First-principles data

1. additional H atom in a-W36Si14N50, mean across supercells: DFT (r2SCAN) (remark: not checked against measurements; a learned potential made the glass) ZPVE correction to the permeation activation energy, H2 gas reference 0.05 eV